{"compound": "amorphous In-Ga-Zn oxide (In:Ga:Zn = 2:1:1)", "system": "O atom (bonded to 1 In, 1 Ga and 2 Zn; 2.70 Å from the defect) at interstitial H (charge -1; as a hydroxyl; nearest metals Zn at 2.1 Å, Zn at 2.3 Å, Ga at 2.3 Å, In at 2.7 Å and In at 3.0 Å)", "method": "LAK on r2SCAN geometries", "remark": "such values missed their lab check; a learned potential made the glass; it may ionize in a larger cell; metals trap two of the electrons, and in HSE06 such forms are almost never as stable as charge +1; the sign means little, as η is near 1", "¹⁷O quadrupolar coupling constant C_Q [MHz]": 2.66}
{"compound": "non-crystalline In–Ga–Zn oxide with [In]:[Ga]:[Zn] = 10:1:1", "system": "O atom (bonded to 4 In; 3.90 Å from the defect) at an O vacancy holding one H (charge -1; as H on metal; the missing O was bonded to 3 In and 1 Zn; nearest metals In at 1.7 Å, In at 2.0 Å, In at 2.3 Å, In at 3.5 Å and In at 3.9 Å)", "method": "HSE06 on r2SCAN geometries", "remark": "such values missed their lab check; a learned potential made the glass; it may ionize in a larger cell; metals trap two of the electrons, and in HSE06 such forms are almost never as stable as charge +1", "¹⁷O quadrupolar coupling constant C_Q [MHz]": 1.71}
{"compound": "gas-phase reaction SEt → S + Et", "method": "r2SCAN-D4//PBE0-D3(BJ)", "remark": "not checked against measurements", "bond dissociation enthalpy, ΔH_298 [kJ/mol]": 293.7}
{"compound": "gas-phase reaction ZnMe(iPr) → ZnHMe + propene", "method": "PBE0-D3(BJ)", "remark": "not checked against measurements", "enthalpy of activation, ΔH‡, at T = 298 K for one step [kJ/mol]": 187.0, "ΔS‡ (298 K, 1 bar), one step [J/(mol K)]": 1}